First-principles data

Compound, Symmetry, System, Functional, Remark, Result
Ca2AuO2Br, "R-3m, #166", "(11-20) surface, t_film = 9.4 Å", MGGAC, -, calculated band gap 2.71 eV
Zr2Ni4ZnAl, "P-3m1, #164", "(10-10) surface, t_film = 7.0 Å", DFT-HSE06, -, DOS within ~0.2 eV of EF 0.385 states/eV per atom
TiMoSiC3, "P3m1, #156", "neutral point defect Mo_Ti (site 1 of 2), calculated in a cell of 48 atoms", r²SCAN+SOC, -, DOS within ~0.4 eV of EF 0.336 states/eV per atom
MnS2O6F2, "P-3, #147", "free-standing 2D crystal, 2-layer stack", rVV10, doubtful, directionally averaged hole effective mass (harmonic mean) 4.807 mₑ
MgLa2GeO6, R-3, "neutral Mg-on-La antisite, 30-atom cell, from the pure elements", DFT-HSE06, doubtful: it includes the strain energy of another functional's geometry, ΔEf 6.52 eV
V5BGe3, P63/mcm, -, r²SCAN+SOC, -, DOS within ~0.4 eV of EF 0.689 states/eV per atom
Ta5W2, "R-3m, #166", "(0001) surface, t_film = 13.0 Å", DFT-HSE06, -, DOS within ~0.2 eV of EF 0.898 states/eV per atom
MoBr4, "C2/m, #12", "neutral point defect V_Br (site 2 of 3), calculated in a cell of 30 atoms", DFT-r2SCAN, -, M_tot per cell 7 Bohr magnetons; maximum site-projected spin moment 0.951 Bohr magnetons
Ga3AlP2Sb2, C2, "Se substituting for P, 1 in 8", rev-vdW-DF2, -, calculated largest energy gap near the Fermi level 0.701 eV; calculated HOMO-LUMO gap 0.000 eV
La2ScZn3Ga4, "C222, #21", "point defect Sn_Zn (4-fold site), on 1 of 9 sublattice sites", DFT-r2SCAN, -, lattice constant a 6.194 Å; b 6.171 Å; unit cell dimension c 10.97 Å; mean distance between the dopant and its 4 nearest neighbours 2.831 Å; relative change in volume per atom 1.354 %
MgTiN2, "R-3m, #166", "(11-20) surface, t_film = 13.5 Å", DFT-r2SCAN, -, calculated band gap 0.90 eV
Ag2SiTe3, Cc, "(010) surface, 6.6 Å film", HISS+SOC, -, calculated smallest direct gap 0.816 eV
V3W6Cr2, "C2/m, #12", "(110) surface, t_film = 4.2 Å", DFT-PBEsol, -, electron work function 4.67 eV
ScInAlN3, P2/m, "Si substituting for Al, 1 in 4", optB88-vdW, doubtful: it includes the strain energy of another functional's geometry, substitution energy E_sub 1.95 eV
CaNi4Ga8, "C2/m, #12", "point defect Ge_Ga (site 3 of 4), on 1 of 16 sublattice sites", DFT-r2SCAN, -, DOS within ~0.4 eV of EF 0.340 states/eV per atom
Sc5Hf3N8, "R-3m, #166", "point defect B_N (next to 3 Hf and 3 Sc), on 1 of 16 sublattice sites", HSE03, -, DOS within ~0.4 eV of EF 0.144 states/eV per atom